bare (0001) face of beta-Si₃N₄, surface Si atom (bonded to 3 N, and to N of the adsorbate; 0.2 Å below the adsorbate-free surface's top heavy atom) beside intact adsorbed SiMe3(NHSiMe3), adsorbed at a surface density of 0.67 × 10¹⁴ per cm² by r²SCAN+rVV10 (remark: the surface is metastable, as it has a lower form; at best metastable, as a reacted form is lower) => shortest bond length Si-N 1.63 Å, longest bond length Si-N 1.82 Å, bond length Si-N (to the adsorbate) 1.89 Å